La2Ni2GeSi in P-6m2, (11-20) surface, 6.1 Å film by DFT-HSE06 -> work function Φ 3.31 eV
In2GeS in I-42d, no. 122, (110) surface, 8.5-Å-thick slab by SCAN -> IP 4.93 eV
Hf3S4Se2 in P31m, no. 157, neutral V_S (site 1 of 2), 27-atom supercell, referenced to the pure elements by DFT (LDA) (remark: doubtful: it includes the strain energy of another functional's geometry) -> formation energy E_f 3.77 eV
pyrite-type GeN2, Ag_Ge, 1 out of 16 by DFT (LDA) -> net spin magnetic moment per cell 1 μB, largest single-site spin moment (m_max) 0.281 μB
Ti6TlSnC2 in Fm-3m, no. 225 by DFT-HSE06 -> calculated band gap 0.00 eV
Ag2HgSnS2Se2 in Fmm2 by DFT (LDA) -> ΔH_f -0.24 eV atom⁻¹
YScRhNi in F-43m by HSE12s -> near-Fermi-level density of states (DOS, window half-width ≈ 0.4 eV) 0.496 states/eV per atom
Fe5Co2Ni in R3m by DFT-r2SCAN -> near-Fermi-level density of states (DOS, window half-width ≈ 0.4 eV) 0.681 states/eV per atom, spin polarization ratio near the Fermi energy -58.38 %, largest single-site spin moment (m_max) 3.010 μB
RbCaCO3F in P-6m2, no. 187, (11-20) surface, 7.7-Å-thick slab by GAM (remark: doubtful: it includes the strain energy of another functional's geometry) -> surface energy γ 0.45 J m⁻²
CaF2 in Pnma, no. 62 by DFT-HSE06 -> calculated band gap 9.80 eV [observed: CaF2 (fluorite, Fm-3m): band gap 12.0 eV]
BaSr5N3H3 in P31m by DFT-HSE06 -> polycrystalline shear modulus in the Voigt-Reuss-Hill approximation 21.69 GPa, modulus of elasticity (Hill average) 54.85 GPa, ΔE_mix vs. P-3m1 Ba2NH and P-3m1 Sr2NH 3.049 meV/atom, isotropic Poisson ratio (VRH) 0.265, longitudinal wave velocity of the polycrystalline aggregate 3.991 km s⁻¹, S-wave velocity of the polycrystalline material 2.259 km s⁻¹
Sc8Se3S3 in C2/m by SG4 (remark: doubtful: it includes the strain energy of another functional's geometry) -> ΔE_mix vs. Cmmm Sc4S3 and Cmmm Sc4Se3 13.39 meV/atom